DFT results

When In₄P₂AsSb in R3m is calculated with GGA-PBEsol, the single-crystal elastic constant C44 is 22.77 GPa, the Voigt-Reuss-Hill Poisson ratio ν_VRH is 0.302, the empirically predicted hardness H_V is 3.837 GPa, the speed of sound (longitudinal, polycrystalline) is 4.122 km/s, the transverse elastic wave velocity in the polycrystal is 2.195 km/s and the Debye temperature Θ_D from the average sound velocity is 239.7 K.
When Mg₂PbGeSb₄ in I-4 is calculated with MACE-MPA-0 (machine-learned potential), the single-crystal elastic constant C44 is 11.09 GPa, the Voigt-Reuss-Hill Poisson ratio ν_VRH is 0.400, the speed of sound (longitudinal, polycrystalline) is 3.274 km/s, the transverse elastic wave velocity in the polycrystal is 1.334 km/s and the Debye temperature Θ_D from the average sound velocity is 138.2 K.
When WTi2Al in P42/mmc is calculated with PET-OMAD-S (machine-learned potential), the single-crystal elastic constant C44 is 45.08 GPa, the Voigt-Reuss-Hill Poisson ratio ν_VRH is 0.314, the speed of sound (longitudinal, polycrystalline) is 5.330 km/s, the transverse elastic wave velocity in the polycrystal is 2.774 km/s and the Debye temperature Θ_D from the average sound velocity is 369.9 K.
We ran MACE-MPA-0 (machine-learned potential) on Co₂Pt₂NiAl in P4mm and found that its single-crystal elastic constant C44 is 124.3 GPa, its Voigt-Reuss-Hill Poisson ratio ν_VRH is 0.306, its speed of sound (longitudinal, polycrystalline) is 4.944 km/s, its transverse elastic wave velocity in the polycrystal is 2.613 km/s and its Debye temperature Θ_D from the average sound velocity is 370.2 K.
When RuIrGa2 in Fm-3m is calculated with GGA-PBEsol, the single-crystal elastic constant C44 is 104.4 GPa, the Voigt-Reuss-Hill Poisson ratio ν_VRH is 0.308, the speed of sound (longitudinal, polycrystalline) is 5.356 km/s, the transverse elastic wave velocity in the polycrystal is 2.822 km/s and the Debye temperature Θ_D from the average sound velocity is 394.3 K.
We ran GAM on RbBaBi in P6₃/mmc and found that its single-crystal elastic constant C44 is 12.40 GPa, its Voigt-Reuss-Hill Poisson ratio ν_VRH is 0.242, its speed of sound (longitudinal, polycrystalline) is 2.380 km/s, its transverse elastic wave velocity in the polycrystal is 1.389 km/s and its Debye temperature Θ_D from the average sound velocity is 127.1 K.
We ran PET-MAD-S 1.6+D3(BJ) (machine-learned potential) on SrIn₂S₄ in I422 and found that its single-crystal elastic constant C44 is 17.12 GPa, its Voigt-Reuss-Hill Poisson ratio ν_VRH is 0.265, its speed of sound (longitudinal, polycrystalline) is 3.963 km/s, its transverse elastic wave velocity in the polycrystal is 2.242 km/s and its Debye temperature Θ_D from the average sound velocity is 251.9 K.
We ran MACE-MPA-0 (machine-learned potential) on InNiCu₂Sn₈ in I4/mmm and found that its single-crystal elastic constant C44 is 5.05 GPa, its Voigt-Reuss-Hill Poisson ratio ν_VRH is 0.444, its speed of sound (longitudinal, polycrystalline) is 3.128 km/s, its transverse elastic wave velocity in the polycrystal is 0.990 km/s and its Debye temperature Θ_D from the average sound velocity is 115.3 K.